{"formula": "isolated Sb adatom at the B-type step (triangular microfacet) on Hf(0001)", "xc": "transition-state theory on r²SCAN+rVV10 with PBEsol's prefactor", "remark": "this method missed its lab check on barriers; the slab's magnetism may be an artefact; only a scale, as the barrier is under 3 kT", "rate per path of hopping on the terrace (100 °C) [s⁻¹]": 1e+11, "rate per path of hopping on the terrace (250 °C) [s⁻¹]": 2.3e+11, "rate per path of hopping on the terrace (400 °C) [s⁻¹]": 3.6e+11}
{"formula": "interfacial N dangling bond backed by three Ga, with F added, in SiO2 on the polar faces of GaN", "case": "1.1 Å from the SiO2/N-face GaN(000-1) interface (interface 2), on the GaN side", "xc": "r2SCAN", "remark": "one site in one model; the site was built around H, so may be tight; a lower structure may be missing; not checked against measurements", "binding energy (positive if bound) relative to interstitial F 4.9 Å into the GaN (Fermi level at the VBM of GaN) [eV]": 2.67, "binding energy (positive if bound) relative to interstitial F 4.9 Å into the GaN (Fermi level at mid-gap of GaN) [eV]": 1.40}
{"formula": "gas-phase ion-pair formation e⁻ + Hf(NMe2)3(NSi2H6) → Hf(NMe2)2(NSi2H6)⁺ (rearranged) + NMe2⁻ + e⁻", "xc": "B2GP-PLYP-D3(BJ)//ωB97X-D3(BJ)", "remark": "not checked against measurements", "thermochemical threshold energy at 0 K [eV]": 8.68}
{"formula": "2H-molybdenum disulfide", "sg": "P63/mmc, #194", "case": "Ti atom occupying a Mo lattice site next to a F atom occupying a S lattice site, 2H polytype, at the measured lattice, charge -1, atom: S with 1 Ti at 2.39 Å and 2 Mo at 2.41 to 2.42 Å, 2.4 Å from the defect", "xc": "r²SCAN ΔSCF", "remark": "such values missed their lab check, which had only other elements", "core-level S 2p binding-energy shift (relative to the perfect crystal) [eV]": -0.91, "initial-state part of the S 2p shift (relative to the perfect crystal) [eV]": -0.94, "final-state (screening) part of the S 2p shift (relative to the perfect crystal) [eV]": 0.03}
{"formula": "GaSb (gallium antimonide)", "case": "Ga-site vacancy, overall spin moment 1 μB when the defect charge is -2, 0 μB when it is -3", "xc": "HSE06", "mass-weighted displacement ΔQ between the charge states (-2/-3) [amu^½ Å]": 2.49, "largest displacement of an atom between the charge states (-2/-3) [Å]": 0.09}
{"formula": "reaction Rh(EtCp)(cod)* → Rh(cyclo[CH2CH2CHCHCH2CHCHCH])(EtCp)* + H* on Rh(211) precovered with 7.9 O per nm²", "case": "1.78 nm² cell, cod: 1,5-cyclooctadiene", "xc": "r²SCAN+rVV10//rev-vdW-DF2", "remark": "the same calculation in rev-vdW-DF2 missed its lab check on clean surfaces' barriers; the layer rearranges into a higher form than its reference, and a lower one may exist; the slab's lower magnetic state isn't used", "activation barrier from the adsorbed reactant [eV]": 0.82, "energy of the transition state relative to the gas-phase reactant [eV]": -1.06}
{"formula": "short-circuited Pt/o-Hf0.5Zr0.5O2/Pt heterostructure (polar Pca2_1 phase, all layers (111)-oriented)", "case": "6 cation planes thick, ordered alloy, fcc Pt strained to fit the film, abrupt single-domain model, polarization counted from cubic fluorite, with 1/2 H added for each outermost cation at its top interface, polarized toward the top interface", "xc": "r²SCAN+rVV10", "remark": "not checked against measurements; an electrode reconstructed; an electrode reconstructed in the reference capacitor; includes any change in the interface's reconstruction", "energy change from the stoichiometric interface (relative to H2 at 0 K, uncorrected) [eV per H added]": -0.07}
{"formula": "amorphous gallium zinc oxide with an atomic Ga:Zn ratio of 1:5", "case": "Zn atom (bonded to 4 O; 3.79 Å from the defect) at interstitial H (charge -1; as H on metal; nearest metals Zn at 1.6 Å, Zn at 1.8 Å, Zn at 3.0 Å, Zn at 3.0 Å and Zn at 3.2 Å)", "xc": "LAK on r²SCAN geometries", "remark": "such values missed their lab check; a learned potential made the glass; usually not the lowest form at this charge", "quadrupole coupling C_Q of ⁶⁷Zn [MHz]": 10.8}